{"compound": "MoW3", "space_group": "Immm", "system": "-1% biaxial strain in the (010) plane", "method": "HSE06 hybrid DFT", "electronic DOS in a window of about ±0.2 eV centered on the Fermi energy [states/eV per atom]": 0.345, "average Fermi velocity [10⁵ m/s]": 8.730, "strain energy [meV/atom]": 5.638, "mean in-plane stress (negative in compression) [GPa]": -6.000}
{"compound": "C4GeSi3Zr2", "space_group": "No. 160", "system": "at 6 GPa", "method": "GGA-PBEsol", "electronic DOS in a window of about ±0.2 eV centered on the Fermi energy [states/eV per atom]": 0.343}
{"compound": "InIr3V2", "space_group": "No. 123", "method": "GGA-PBEsol", "electronic DOS in a window of about ±0.2 eV centered on the Fermi energy [states/eV per atom]": 0.943, "Hill-averaged shear modulus GH [GPa]": 105.5, "modulus of elasticity (Hill average) [GPa]": 277.4, "C11 [GPa]": 447.6, "C12 [GPa]": 134.3, "C13 [GPa]": 178.7}
{"compound": "Ag4Al2HfTi", "space_group": "No. 187", "system": "on the lattice of HfTiPd4Al2", "method": "BLYP", "electronic DOS in a window of about ±0.2 eV centered on the Fermi energy [states/eV per atom]": 0.554}
{"compound": "HfN4TaTi2", "space_group": "No. 25", "system": "on the lattice of HfZrTi2N4", "method": "GGA-PBEsol", "electronic DOS in a window of about ±0.2 eV centered on the Fermi energy [states/eV per atom]": 0.411}
{"compound": "CuPd2Sn", "space_group": "No. 139", "system": "-4.5% biaxial strain in the (010) plane, other dimensions held", "method": "r2SCAN+SOC", "electronic DOS in a window of about ±0.2 eV centered on the Fermi energy [states/eV per atom]": 0.340, "average Fermi velocity [10⁵ m/s]": 8.843, "strain energy [meV/atom]": 76.55, "mean in-plane stress (negative in compression) [GPa]": -20.13}
{"compound": "NiRh2Ti3", "space_group": "No. 123", "method": "HSE06 hybrid DFT", "electronic DOS in a window of about ±0.2 eV centered on the Fermi energy [states/eV per atom]": 0.695}
{"compound": "AsC2SZr4", "space_group": "No. 187", "system": "on the lattice of Zr4AsN2S", "method": "r2SCAN meta-GGA", "electronic DOS in a window of about ±0.2 eV centered on the Fermi energy [states/eV per atom]": 0.380}